Simulation summary

An ordered monolayer of the thiol C12H26S (R-SH → RS* + ½ H2, R = dodecyl) on unmodified aluminum (111) (molecules packed at 4.84 per nm², 1 to a cell) was studied in rev-vdW-DF2 (remark: not checked against measurements), where its surface work function prior to functionalisation equals 4.32 eV.
Within optB88-vdW on rev-vdW-DF2 geometries, an ordered monolayer of the sulfonic acid C12H26O3S (R-SO3H → RSO3* + ½ H2, R = dodecyl) on bare Pt(111) (4.28 molecules per nm², 2 per cell) (remark: not checked against measurements; noisy by about 0.05 eV) is found to have a surface work function prior to functionalisation of 6.00 eV.
An ordered monolayer of the carboxylic acid C12H25NO2 (R-COOH → RCOO* + ½ H2, R = 11-aminoundecyl) on unmodified tantalum (110) (molecules packed at 4.35 per nm², 1 to a cell) was studied in optB88-vdW on rev-vdW-DF2 geometries (remark: not checked against measurements; noisy by about 0.05 eV), where its surface work function prior to functionalisation equals 4.99 eV.
An ordered monolayer of the carboxylic acid C12H24O3 (R-COOH → RCOO* + ½ H2, R = 11-hydroxyundecyl) on unmodified iridium (111) (molecules packed at 5.24 per nm², 1 to a cell) was studied in r2SCAN+rVV10 on rev-vdW-DF2 geometries (remark: not checked against measurements), where its surface work function prior to functionalisation equals 5.64 eV.
An ordered monolayer of the phosphonic acid C6H7O3P (R-PO(OH)2 → RPO3* + H2, R = phenyl) on bare NiAl(110) (4.33 molecules per nm², 2 per cell) was studied in optB88-vdW on rev-vdW-DF2 geometries (remark: not checked against measurements; noisy by about 0.05 eV), where its surface work function prior to functionalisation equals 4.88 eV.